| Compound | Symmetry | System | Functional | Remark | b(⁹¹Zr) (axial hf coupling, A∥ = a + 2b) [MHz] |
|---|---|---|---|---|---|
| monoclinic zirconia | P21/c, #14 | F–F defect pair (F_i–F_O), charge +1, spin 1/2, on the O site with 3 Zr at a mean 2.09 Å, about C1 symmetry, nucleus: Zr with 6 O at 2.05 to 2.29 Å and 2 F at 2.25 to 2.30 Å, 2.29 Å from the atom with the most spin | HSE06 | the isotropic part lacks core polarization | 0.34 |